[PET-OMAD-S (machine-learned potential)] TiSTe, Cl substitutional on S (Cl_S) in a sheet, biaxial ε∥ = +3%, doping level 1 in 12: substitutional energy = -0.31 eV